First-principles data

crystal	space group	method	bulk modulus [GPa]
Cu₁₁Al₉	P2/m, no. 10	r2SCAN meta-GGA	129
Li₄F₃	R-3m, no. 166	r2SCAN meta-GGA	51
Nd3Cu4Sn4	Immm	r2SCAN meta-GGA	84
TmNiC₂	Amm2, no. 38	r2SCAN meta-GGA	178
Ac₃Pt₈In	R3m, no. 160	r2SCAN meta-GGA	125
LaPd₃Si₂	C2/m, no. 12	r2SCAN meta-GGA	133
Ti₄PbC₃	P6₃/mmc, no. 194	r2SCAN+rVV10	180
V₂₀Si₄C₇P	Cmm2, no. 35	r2SCAN meta-GGA	246
PbGe₇O₁₆	Immm, no. 71	r2SCAN meta-GGA	228
KSnSb	P6₃mc, no. 186	r2SCAN+rVV10	26
Sr2AgO3	Immm	r2SCAN meta-GGA	98
Ba7La16Cu4CoPt4O40	P1	r2SCAN+U	116
TbDy	P-6m2, no. 187	r2SCAN meta-GGA	41
CrMnB3	Cmcm	r2SCAN meta-GGA	233
BaGdO₂	R-3m, no. 166	r2SCAN meta-GGA	104
Ba₄HfO₆	R-3c, no. 167	r2SCAN+rVV10	88
TiCoBi	F-43m, no. 216	r2SCAN+rVV10	140
BaCaSn	Pnma, no. 62	r2SCAN+rVV10	31
Zr₂Te₃	C2/m, no. 12	r2SCAN+rVV10	56
MgInCrSe4	Imma	r2SCAN meta-GGA	64
Ca₇ZnSc₁₆Se₃₂	C2/m, no. 12	r2SCAN meta-GGA	50
MgTi₃₅	P-6m2, no. 187	r2SCAN meta-GGA	114
Pd₁₃Sn₂	P-1, no. 2	r2SCAN meta-GGA	177
La₂ZnTiO₆	P2₁/c, no. 14	r2SCAN meta-GGA	165